{"compound": "monoclinic hafnium oxide", "system": "Ti_Hf-Nᵢ pair, spin state with total moment 1 μB for defect charge -2 and 0 μB for defect charge -3, metastable form of the defect at charge -2", "method": "HSE06 + one-dimensional multiphonon theory", "remark": "one charge is never the lowest (negative U); the same atoms are lower as another defect; such values missed their lab check badly, and real capture can be far faster", "direct MPE electron capture cross section at 300 K (initial charge -2) [cm²]": 2e-23, "direct MPE electron capture cross section at 450 K (initial charge -2) [cm²]": 3.7e-22, "electron capture coefficient Cn at 300 K by direct multiphonon capture, initial charge state -2 [cm³/s]": 1.8e-16, "activation energy of the electron capture cross-section near 300 K, charge state -2 [eV]": 0.18}
{"compound": "sapphire (alumina)", "system": "W_Al, μ_tot(q = -2) = 1 μB, μ_tot(q = -3) = 0 μB", "method": "r2SCAN + one-dimensional multiphonon theory with HSE06 coupling", "remark": "one charge is never the lowest (negative U); one vibration describes it poorly; a lower state was found; depends on where the coupling is taken; such values missed their lab check badly, and real capture can be far faster", "direct MPE electron capture cross section at 300 K (initial charge -2) [cm²]": 1.3e-24}
{"compound": "2H-aluminum nitride", "system": "As_Al, μ_tot(q = -3) = 1 μB, μ_tot(q = -4) = 0 μB", "method": "DD-r2SCAN + one-dimensional multiphonon theory with HSE06 coupling", "remark": "one charge is never the lowest (negative U); an unsure charge correction; the repulsion is overstated; such values missed their lab check badly, and real capture can be far faster", "direct MPE electron capture cross section at 300 K (initial charge -3) [cm²]": 1.9e-24}
{"compound": "4H-SiC", "space_group": "P63mc", "system": "B on C's site next to Mg on Si's site, on the quasi-cubic site of C and the quasi-cubic site of Si, net spin 0 μB at charge -1 and 1 μB at charge -2, in a metastable form at charge -1", "method": "HSE06 + one-dimensional multiphonon theory", "remark": "other routes probably dominate; depends on where the coupling is taken; such values missed their lab check badly, and real capture can be far faster", "σp(T = 300 K) for direct multiphonon capture of a hole at a defect of charge -2 [cm²]": 4.8e-23, "σp(T = 150 K) for direct multiphonon capture of a hole at a defect of charge -2 [cm²]": 6.1e-23, "σp(T = 450 K) for direct multiphonon capture of a hole at a defect of charge -2 [cm²]": 7.7e-23, "hole trapping coefficient at 300 K via direct multiphonon emission, trap charge state -2 prior to capture [cm³/s]": 4.4e-16, "thermal activation energy of σp near 300 K, hole capture by the defect in charge state -2 [eV]": 0.01}
{"compound": "beta-silicon nitride", "system": "B_Si-Si_N pair, on N bonded to 3 Si at 1.73 Å on average, magnetization 1 μB per cell at charge -1 and 0 μB per cell at charge -2, not the lowest-energy form at charge -2", "method": "DD-r2SCAN + one-dimensional multiphonon theory with HSE06 coupling", "remark": "one charge is never the lowest (negative U); the same atoms are lower as another defect; such values missed their lab check badly, and real capture can be far faster", "direct MPE electron capture cross section at 300 K (initial charge -1) [cm²]": 1.6e-20}
{"compound": "rutile tin dioxide", "system": "Au_Sn, μ_tot(q = +1) = 0 μB, μ_tot(q = 0) = 1 μB", "method": "DD-r2SCAN + one-dimensional multiphonon theory with HSE06 coupling", "remark": "from an extrapolated curve; such values missed their lab check badly, and real capture can be far faster", "direct MPE electron capture cross section at 300 K (initial charge +1) [cm²]": 6.9e-15}
{"compound": "rutile germanium dioxide", "system": "Sc_Ge, μ_tot(q = 0) = 1 μB, μ_tot(q = -1) = 0 μB", "method": "DD-r2SCAN + one-dimensional multiphonon theory with HSE06 coupling", "remark": "the carrier changes its orbital on the way; from an extrapolated curve; near or past the s-wave limit, so it only shows fast capture; such values missed their lab check badly, and real capture can be far faster", "σp(T = 300 K) for direct multiphonon capture of a hole at a defect of charge -1 [cm²]": 1.1e-12}
{"compound": "periclase (magnesium oxide)", "system": "Sn_Mg, μ_tot(q = +1) = 1 μB, μ_tot(q = 0) = 0 μB", "method": "DD-r2SCAN + one-dimensional multiphonon theory with HSE06 coupling", "remark": "one charge is never the lowest (negative U); from an extrapolated curve; such values missed their lab check badly, and real capture can be far faster", "direct MPE electron capture cross section at 300 K (initial charge +1) [cm²]": 8.8e-16}
{"compound": "diamond cubic Si", "space_group": "Fd-3m", "system": "Pt on Si's site next to Sb on Si's site, net spin 0 μB at charge +1 and 1 μB at charge 0", "method": "DD-r2SCAN + one-dimensional multiphonon theory with HSE06 coupling", "remark": "from an extrapolated curve; other routes probably dominate; such values missed their lab check badly, and real capture can be far faster", "direct MPE electron capture cross section at 300 K (initial charge +1) [cm²]": 7.4e-21, "σp(T = 300 K) for direct multiphonon capture of a hole at a defect of charge 0 [cm²]": 6.8e-18}
{"compound": "monoclinic zirconia", "space_group": "P2₁/c", "system": "C_O, O site with Zr coordination number 4 and average bond distance 2.21 Å, supercell moment 1 μB for charge -1, 0 μB for charge -2", "method": "HISS + one-dimensional multiphonon theory with HSE06 coupling", "remark": "one charge is never the lowest (negative U); such values missed their lab check badly, and real capture can be far faster", "direct MPE electron capture cross section at 300 K (initial charge -1) [cm²]": 6.5e-23}
{"compound": "wurtzite gallium nitride", "system": "Ge_Ga-Mn_Ga pair, μ_tot(q = +1) = 4 μB, μ_tot(q = 0) = 5 μB", "method": "DD-r2SCAN + one-dimensional multiphonon theory with HSE06 coupling", "remark": "from an extrapolated curve; such values missed their lab check badly, and real capture can be far faster", "σp(T = 300 K) for direct multiphonon capture of a hole at a defect of charge 0 [cm²]": 7e-18}
{"compound": "fluorite calcium fluoride", "system": "La_Ca, spin state with total moment 1 μB for defect charge 0 and 0 μB for defect charge -1, metastable form of the defect at charge 0", "method": "DD-r2SCAN + one-dimensional multiphonon theory with HSE06 coupling", "remark": "such values missed their lab check badly, and real capture can be far faster", "direct MPE electron capture cross section at 300 K (initial charge 0) [cm²]": 1.3e-14}